Simulation summary

## TiHf2NbO8 in Cmmm
DFT-PBEsol results
lowest ω_opt(Γ) (< 0 if imaginary): 69.02 cm-1

## KLiS in P63/mmc, substitutional Bi on the S site (BiS), sublattice concentration 1/8
WC results
remark: doubtful: it includes the strain energy of another functional's geometry
ΔE_sub: 3.67 eV

## ceria (CeO2) in Fm-3m, (111) surface, 9.3 Å film
r2SCAN-L results
CBM depth below vacuum: 4.35 eV
measured: CeO2 (Fm-3m): electron affinity 4 eV (from conduction band minimum versus vacuum)

## ordered In0.125Ga0.875Te0.25Se0.75 in P1, substitutional Sb on the Te site (SbTe) (next to 1 Ga and 2 In), sublattice concentration 1/4
HSE06+D3(BJ) results
remark: doubtful: it includes the strain energy of another functional's geometry
ΔE_sub: 1.39 eV

## CoSb2O3Br2 in P-1
HISS results
remark: not the ground state
maximum local spin moment: 2.664 μB

## ZnTa2O6 in Imm2, (100) facet, thickness t = 11.3 Å
DFT-HSE06 results
CBM depth below vacuum: 2.69 eV

## GaBSi4P2 in I-4
DFT-HSE06 results
ΔE_f: -0.06 eV/atom

## Sc2RuCo in Fm-3m, (110) facet, thickness t = 6.6 Å
HSE12s results
theoretical energy gap: 0.00 eV

## Pt2AuZn6 in C2/m, (100) facet, thickness t = 8.1 Å
DFT-r2SCAN results
work function Φ: 4.45 eV

## Ga2S2Se in I41md
DFT-PBEsol results
atomic volume: 24.7 A^3/atom

## Nb3VB4 in Pc
PET-OMat-S (machine-learned potential) results
ΔE_f: -0.73 eV/atom

## MgTiRh4Zn2 in P4/mmm, substitutional Ga on the Zn site (GaZn) (site 1 of 2), sublattice concentration 1/8
DFT-r2SCAN results
ΔE_sub: -1.05 eV

## CaPdNiAl5 in Imm2
DFT-r2SCAN results
atomic volume: 17.4 A^3/atom

## YAuO2 in R-3m
MACE-MPA-0 (machine-learned potential) results
atomic volume: 17.1 A^3/atom

## TiWMoAl in F-43m, (110) facet, thickness t = 8.8 Å
rev-vdW-DF2 results
remark: doubtful: it includes the strain energy of another functional's geometry
surface formation energy: 2.35 J/m^2

## Ta2W3S5Se5 in Cm, neutral native W interstitial (W_i), 30-atom supercell
optB88-vdW results
density of states within about 0.4 eV of the Fermi energy: 0.262 states/eV per atom

## RhPdAs, (10-10)-oriented film, approximately 11 Å thick, indexed in the ordered unit cell, with Ni on the outermost Pd sites
SOGGA results
work function Φ: 4.71 eV

## PtSe in P63/mmc
DFT-r2SCAN results
atomic volume: 18.7 A^3/atom

## Cd2Zn4S3Se3 in P3m1, substitutional Te on the S site (TeS) (site 1 of 3), sublattice concentration 1/12
DFT-r2SCAN results
ΔE_sub: 0.73 eV

## LaIrGa3 in I4mm, (100) surface, 6.4 Å film
DFT-r2SCAN results
work function Φ: 3.94 eV

## LaAuS2 in C2/m, substitutional Pr on the La site (PrLa), sublattice concentration 1/9
DFT-PBEsol results
remark: doubtful: a missing or small moment may come from starting with too little spin, or none
ΔE_sub: 1.33 eV

## Ti6GaC in R-3, substitutional N on the C site (NC), sublattice concentration 1/4
DFT-PBEsol results
ΔE_sub: -2.33 eV

## Ni5Ge3 in P63/mcm, Al substituting for Ge, 1 in 12
DFT-r2SCAN results
a-axis lattice constant: 6.845 angstrom
unit-cell parameter c: 4.811 angstrom
doped-site bond distance d_avg, averaged over the 9 nearest neighbours: 2.448 angstrom
volumetric strain based on volume per atom: -0.558 %

## MoRh3Zn2 in P4/mmm, (110) facet, thickness t = 8.0 Å
BEEF-vdW results
density of states within about 0.2 eV of the Fermi energy: 0.654 states/eV per atom